r²SCAN run on a-InGaZnO₄ (cooling rate 3 K/ps), O atom (bonded to 2 In and 1 Ga; 2.63 Å from the defect) at interstitial H (charge -1; as H on metal; nearest metals Zn at 1.6 Å, In at 1.8 Å, In at 3.4 Å, In at 3.4 Å and Zn at 3.4 Å) (remark: such values missed their lab check; a learned potential made the glass; usually not the lowest form at this charge; includes a lasting rearrangement of the glass) finished: quadrupole coupling C_Q of ¹⁷O = 4.76 MHz, field-gradient asymmetry η = 0.20